DFT results

Q: What does DFT-r2SCAN give for Zr₂Ir₂Al₃Ga (Cm, No. 8)?
A: The mean distance from Ga to its 12 nearest neighbours is 2.896 Å and the mean distance from Al to its 12 nearest neighbours is 2.892 Å.

Q: What does DFT-PBEsol give for Fe₁₂Ga₃Ge (Imm2, No. 44)?
A: The mean distance from Ga to its 12 nearest neighbours is 2.567 Å.

Task: estimate the DFT-r2SCAN result for ordered In₀.₆₂₅Ga₀.₃₇₅ (Fmmm, No. 69).
Answer: mean distance from Ga to its 12 nearest neighbours 3.212 Å

Q: What does DFT-r2SCAN give for ordered MnAl₁.₅Ga₁.₅ (C222, No. 21)?
A: The mean distance from Ga to its 12 nearest neighbours is 2.756 Å.

Task: estimate the DFT-r2SCAN result for Mn₆In₃GaAl₂ (Cm, No. 8).
Answer: mean distance from Ga to its 12 nearest neighbours 2.835 Å and mean distance from In to its 12 nearest neighbours 2.868 Å

Task: estimate the DFT-PBEsol result for Gd₃Ni₃Al₂Ga (Amm2, No. 38).
Answer: mean distance from Ga to its 12 nearest neighbours 2.900 Å